crystal; symmetry; case; functional; result
hexagonal Cd5 Pd5 Sr2; #187; -; rSCAN; density of states N(E) averaged over approximately E_F ± 0.4 eV 0.387 states/eV per atom
orthorhombic Co6 Ru1; #63; -; r2SCAN; "density of states N(E) averaged over approximately E_F ± 0.4 eV 0.935 states/eV per atom; spin polarization near the Fermi level -51.31 %; maximum site-projected spin moment 1.943 μ_B"
hexagonal C5 Mo2 Ta1 W2; #187; -; PBEsol; "density of states N(E) averaged over approximately E_F ± 0.4 eV 0.295 states/eV per atom; G_VRH 241.6 GPa; E_VRH 595.6 GPa; maximum zone-centre phonon frequency ω_max of the modelled cell 746.1 cm^-1; energy relative to the P3m1 ordering with 7% unlike pairs 0.063 meV/atom; Poisson's ratio ν_H in the Hill approximation 0.233"
trigonal Hf2 Se8 V1 Zr1; #164; -; rVV10; "density of states N(E) averaged over approximately E_F ± 0.4 eV 0.332 states/eV per atom; spin polarization near the Fermi level 58.70 %; maximum site-projected spin moment 1.290 μ_B"
trigonal C9 Si3 Sn4; #156; at 8 GPa; rev-vdW-DF2; density of states N(E) averaged over approximately E_F ± 0.4 eV 0.167 states/eV per atom
AlB5N4As2; P3m1; -; r2SCAN; density of states N(E) averaged over approximately E_F ± 0.4 eV 0.261 states/eV per atom
monoclinic Co1 Ir7 Ti4; #12; at 2.5 GPa; PBE; density of states N(E) averaged over approximately E_F ± 0.4 eV 1.215 states/eV per atom
trigonal ordered HfW0.5Mo1.5N3; #156; at 4.5 GPa; PBEsol; density of states N(E) averaged over approximately E_F ± 0.4 eV 0.381 states/eV per atom
monoclinic Al1 B7 N6 P2; #6; -; GFN1-xTB (tight binding); density of states N(E) averaged over approximately E_F ± 0.4 eV 0.164 states/eV per atom
monoclinic Si2 Ta1 Zr1; #6; -; PBEsol; density of states N(E) averaged over approximately E_F ± 0.4 eV 0.443 states/eV per atom
Ti2Te3; P-31c; -0.8% uniaxial strain along [0001]; PBEsol; "density of states N(E) averaged over approximately E_F ± 0.4 eV 0.697 states/eV per atom; E_strain 0.461 meV/atom; applied uniaxial stress (σ > 0 for tension) -0.600 GPa"
ZrVSe4; Pc; -; PBEsol; "density of states N(E) averaged over approximately E_F ± 0.4 eV 0.371 states/eV per atom; spin polarization near the Fermi level 71.45 %; maximum site-projected spin moment 1.135 μ_B"
hexagonal ordered VS1.5Se0.5; #187; -1.5% biaxial strain in the (0001) plane; LDA; "density of states N(E) averaged over approximately E_F ± 0.4 eV 0.732 states/eV per atom; spin polarization near the Fermi level -5.31 %; maximum site-projected spin moment 0.469 μ_B"
monoclinic ordered SnS0.25Se0.25Te1.5; #6; on the lattice of Mo4SSeTe6; rev-vdW-DF2; density of states N(E) averaged over approximately E_F ± 0.4 eV 0.535 states/eV per atom
monoclinic Mo1 Nb1 O8 Ti2; #12; -; PBE; "density of states N(E) averaged over approximately E_F ± 0.4 eV 0.412 states/eV per atom; spin polarization near the Fermi level 23.75 %; maximum site-projected spin moment 1.125 μ_B"
tetragonal C1 Hf4 N2; #139; -; PBE; density of states N(E) averaged over approximately E_F ± 0.4 eV 0.413 states/eV per atom